Calculations on the point defect Ni_{Ga} in GaN (charge -1, spin 1, about C1 symmetry, nucleus: Ga with 4 N at 1.90 to 1.96 Å, 3.15 Å from the atom with the most spin) with r²SCAN on HSE06 geometries (remark: the isotropic part lacks core polarization; in a test radical the isotropic part was over 25% off the all-electron value) yield an isotropic ⁶⁹Ga hyperfine coupling a of 16.8 MHz and an axial ⁶⁹Ga hyperfine coupling b (A∥ = a + 2b) of 1.05 MHz.
With PBE0-D3(BJ) on r²SCAN+rVV10 geometries, we obtain for one H2O molecule in glassy Ga2O3 (most stable site in a single supercell, center 2.24 Å from the nearest unperturbed host atom, shortest guest–host distance d(H–O) = 1.68 Å) (remark: not checked against measurements; a learned potential made the glass; for the intact gas, which may also react with the glass) a solution energy (from the free gas, negative if bound) of -0.30 eV.